DFT results

Crystal  Space group  System  Functional  Remark  Result
Sr2CaIn2As4  C2/m  electrons  r2SCAN with spin–orbit coupling  The undoped crystal's own electrons and holes change the coefficient by 10 μV/K or more up to 10¹⁸ per cm³ at 600 K and up to 10¹⁹ at 900 K, and the second set's often at heavier doping and lower temperature too. Those values hang on the gap, and on giving electrons and holes the same relaxation time. r2SCAN usually makes a gap too narrow. HSE06 gives these bands a gap of 0.73 eV  largest ratio of power factor to scattering time at 300 K with a thermopower of at least 100 μV/K in magnitude 4.7 ×10¹⁰ W/(m K² s)
orthorhombic ordered Mg0.5Cd0.5S  Pna21  -  r2SCAN  signs depend on the cell's orientation  piezo coefficient d15 -12.1 pC/N; piezo coefficient d24 -11.9 pC/N; piezo coefficient d31 -5.1 pC/N; piezo coefficient d32 -4.9 pC/N; piezo coefficient d33 10.0 pC/N